Calculated properties

* ordered Na0.75Li1.25S in Pm: PBEsol formation energy -1.2 eV per atom
* Ba3InO5 in I4/mcm: MACE-MPA-0 (machine-learned potential) bulk elastic modulus 58 GPa
* ordered Ti0.5Zr0.5Zn in P4/mmm: SevenNet-0 (machine-learned potential) lowest Γ-point phonon frequency excluding acoustic modes (imaginary reported as negative) 122.8 cm-1
* TeO3 (tellurium trioxide) in R-3c, pressurized to 6 GPa: r²SCAN volume strain εV -4.896 %
* AgSiAs in R3m: PBEsol lowest Γ-point phonon frequency excluding acoustic modes (imaginary reported as negative) 64.52 cm-1
* ReNiPdSe6 in P312, cell parameters taken from MnNiPdSe6: HSE06 electronic density of states near the Fermi level (within about 0.2 eV) 0.608 states/eV per atom
* Cs2MgI3Cl in Immm: r²SCAN average electronic part of the relative permittivity 3.081, orientationally averaged refractive index in the long-wavelength limit 1.755
* K2TlVSe4 in I-42m: RS-DDH computed Eg 2.5 eV